Simulation summary

TaP$_{4}$S$_{6}$Cl$_{5}$ (P$\bar{1}$) by r2SCAN+rVV10 -> energy separation between the two highest valence bands 0.00 eV
ZnC2O4 (P21/c) by r2SCAN meta-GGA -> energy separation between the two highest valence bands 0.00 eV
CaSrGe$_{2}$O$_{6}$ (C2/c) by r2SCAN meta-GGA -> energy separation between the two highest valence bands 0.17 eV
LaAg5F8 (I-4m2) by r2SCAN meta-GGA -> energy separation between the two highest valence bands 0.13 eV
half-Heusler ScNiSb (F-43m) by r2SCAN meta-GGA -> energy separation between the two highest valence bands 0.00 eV
C14H10O4 (P2/c) by r2SCAN+rVV10 -> energy separation between the two highest valence bands 0.00 eV
LaO$_{2}$H$_{2}$I (P2$_{1}$/m) by r2SCAN meta-GGA -> energy separation between the two highest valence bands 0.00 eV
Y$_{3}$Li$_{4}$SbSe$_{8}$ (R$\bar{3}$m) by r2SCAN meta-GGA -> energy separation between the two highest valence bands 0.92 eV
HgBaSe$_{2}$ (Pmc2$_{1}$) by r2SCAN+rVV10 -> energy separation between the two highest valence bands 0.01 eV
ZnBa$_{2}$TeO$_{6}$ (R$\bar{3}$m) by r2SCAN meta-GGA -> energy separation between the two highest valence bands 0.00 eV
HfUK$_{2}$N$_{4}$ (P2/m) by r2SCAN meta-GGA -> energy separation between the two highest valence bands 0.56 eV
CsRbGeSe3 (C2/m) by r2SCAN+rVV10 -> energy separation between the two highest valence bands 0.00 eV
C$_{13}$H$_{12}$F$_{3}$NO$_{2}$ (P2$_{1}$) by r2SCAN+rVV10 -> energy separation between the two highest valence bands 0.03 eV
HfNa$_{4}$O$_{4}$ (P$\bar{1}$) by r2SCAN meta-GGA -> energy separation between the two highest valence bands 0.00 eV
SnBiF$_{5}$ (C2/c) by r2SCAN meta-GGA -> energy separation between the two highest valence bands 0.14 eV
Nb$_{3}$InLiCl$_{9}$ (P$\bar{1}$) by r2SCAN meta-GGA -> energy separation between the two highest valence bands 1.05 eV